Simulation summary

Pb3HgSe2Te2 in R-3m
functional: PBEsol
heat of formation: -0.32 eV per atom

SnH4 in I-43m, #217
functional: rev-vdW-DF2
heat of formation: 0.27 eV per atom

TiF3Cl in Pm-3m, #221
functional: LDA
heat of formation: -2.63 eV per atom

CdPI in Cmcm, #63
functional: r²SCAN+D3(BJ)
heat of formation: -0.43 eV per atom